r2SCAN on r2SCAN+rVV10 geometries gives a surface Si atom (bonded to 3 O, and to C of the adsorbate; 1.7 Å below the adsorbate-free surface's top heavy atom) beside reacted GaMe (split into GaHO (with OH from the slab, with no bond to the surface) and CH3 (on Si)) on silanol-terminated SiO2 (α-cristobalite, (101) face) with 4.9 single ≡Si–OH sites per nm² (at a coverage of 0.61/nm²) (remark: other products may be lower) a ground-state partial charge on Si from Bader analysis of 3.13 e and a Bader charge on core-ionised Si, counting the hole's positive charge of 3.01 e.

r2SCAN on r2SCAN+rVV10 geometries predicts that a Si atom (in H4NSi3; bonded to 2 H and N, and to Ru of the surface) of reacted trisilylamine (split into H4NSi3 (on O and Ru) and 5 × H (on Ru)) on (2×2)-O_hcp/Ru(0001) at θ_O = 0.25 (at a coverage of 0.99/nm²) (remark: other products may be lower) has a ground-state partial charge on Si from Bader analysis of 2.27 e, a Bader charge on core-ionised Si, counting the hole's positive charge of 1.46 e and a Bader electrons gained by the adsorbate upon core-hole creation (overestimates the charge transfer) of 1.12.

r2SCAN on r2SCAN+rVV10 geometries gives a Si atom (in SiH2; bonded to 2 H, and to Co and 2 Si of the surface) of reacted SiH2I2 (split into SiH2 (on Co and Si) and 2 × I (on Co and Si)) on bare CoSi2(111), ending in a Si-Co-Si trilayer (coverage 0.91 per nm²) (remark: other products may be lower) a ground-state partial charge on Si from Bader analysis of 1.46 e, a Bader charge on core-ionised Si, counting the hole's positive charge of 0.39 e and a Bader electrons gained by the adsorbate upon core-hole creation (overestimates the charge transfer) of 1.43.

r2SCAN on r2SCAN+rVV10 geometries predicts that a surface Si atom (bonded to F and 2 Si, and to F of the adsorbate; 1.4 Å below the adsorbate-free surface's top heavy atom; one of 2 alike) beside reacted XeF2 (split into Xe (with no bond to the surface) and 2 × F (on Si)) on Si(100)-(2×1), with one F on each dimer atom (coverage 0.85 per nm²) (remark: other products may be lower) has a ground-state partial charge on Si from Bader analysis of 1.48 e and a Bader charge on core-ionised Si, counting the hole's positive charge of 0.92 e.

r2SCAN on r2SCAN+rVV10 geometries gives a surface Si atom (bonded to 4 Ni and Si, and to I of the adsorbate; level with the adsorbate-free surface's top heavy atom; one of 2 alike) beside reacted SiI4 (split into I2Si (on Ni and Si) and 2 × I (on Ni and Si)) on clean NiSi(010) (Pnma setting, b the shortest axis) (at a coverage of 0.89/nm²) (remark: the thin slab distorts; the surface is metastable, as it has a lower form; other products may be lower) a ground-state partial charge on Si from Bader analysis of 0.55 e, a Bader charge on core-ionised Si, counting the hole's positive charge of -0.23 e and an initial-state Si 2p3/2 CLS range over like atoms (max − min) of 0.10 eV.

r2SCAN on r2SCAN+rVV10 geometries predicts that a Si atom (in C5H16NSi2; bonded to N and 2 C, and to 2 W of the surface) of reacted SiMe3(NHSiMe3) (split into C5H16NSi2 (on W) and CH3 (on W)) on pristine tungsten (110) substrate (at a coverage of 0.88/nm²) (remark: other products may be lower) has a ground-state partial charge on Si from Bader analysis of 1.87 e, a Bader charge on core-ionised Si, counting the hole's positive charge of 1.20 e and a Bader electrons gained by the adsorbate upon core-hole creation (overestimates the charge transfer) of 0.91.

r2SCAN on r2SCAN+rVV10 geometries gives a surface Si atom (bonded to 3 N, and to C of the adsorbate; 1.3 Å below the adsorbate-free surface's top heavy atom) beside reacted InMe3 (split into C2H6In (on N) and CH3 (on Si)) on amorphous Si3N4 surface with 4.3 NH2 and 4.3 NH groups per nm² (at a coverage of 0.86/nm²) (remark: one small patch, and a learned potential made the glass; the surface is metastable, as it has a lower form; other products may be lower) a ground-state partial charge on Si from Bader analysis of 3.01 e and a Bader charge on core-ionised Si, counting the hole's positive charge of 2.72 e.

r2SCAN meta-GGA gives an Si atom inserted into amorphous Ti42Si8N50 (relaxation started from the biggest holes in the network, averaged over sites) (remark: a learned potential made the glass) an atoms-in-molecules (AIM) charge on Si at the saddle of the easiest diffusion jump of 0.55 e, a volume of the Bader basin of Si at the easiest hop's saddle of 16.7 Å^3, a μ(Si) at the saddle point, lowest-barrier hop of 0.0 μ_B and a distance between Si and the closest neighboring atom at the saddle point of the lowest-barrier jump of 1.90 angstrom.

r2SCAN on r2SCAN+rVV10 geometries predicts that a surface Si atom (bonded to 2 Si and 3 Ti, and to N of the adsorbate; level with the adsorbate-free surface's top heavy atom; one of 2 alike) beside intact adsorbed N2O on bare TiSi2 (001) substrate (C54 phase) (at a coverage of 0.64/nm²) (remark: the thin slab distorts; the surface is metastable, as it has a lower form; at best metastable, as a reacted form is lower) has a ground-state partial charge on Si from Bader analysis of 0.38 e, a Bader charge on core-ionised Si, counting the hole's positive charge of -0.19 e and an initial-state Si 2p3/2 CLS range over like atoms (max − min) of 0.15 eV.

r2SCAN on r2SCAN+rVV10 geometries predicts that a surface Si atom (bonded to Si and 2 Ge; 0.9 Å below the surface's top heavy atom; one of 2 alike) of bare Si0.5Ge0.5(100), with buckled dimers (p(2×2)) (remark: one random arrangement of the alloy; less sure, as electrons probably drifted into a level that the hole pulls down) has a Bader charge on core-ionised Si, counting the hole's positive charge of -0.73 e.

r2SCAN meta-GGA gives the vacancy–arsenic complex (VC–AsSi) in 4H-carborundum (4H polytype, charge -1, on the C site with 4 Si at 1.89 Å and the Si site with 4 C at 1.89 to 1.90 Å, atom: Si with 3 C at 1.93 to 2.08 Å and 2 Si at 2.56 Å, 1.5 Å from the defect) (remark: the vacancy's electrons may be shared out unevenly) a ground-state q_Bader(Si) of 1.85 e and a Δq_Bader(Si) relative to the pristine bulk of -0.88 e.

r2SCAN meta-GGA predicts that a Si atom (bonded to 3 O at 1.66 to 1.78 Å and 1 W at 2.56 Å; 2.2 Å into the amorphous SiO2 from the electrode's outer plane) in a stack of W(110)/a-SiO2/W(110) MIM structure with 1.8 added oxygen atoms per nm² (remark: one small model of the interface; the stack has a lower, rebuilt form) has a Bader partial charge q of silicon (ground state) of 2.06 e and an on-site electron population difference, core-hole state minus ground state, in bands within ~1 eV of E_F of 0.02.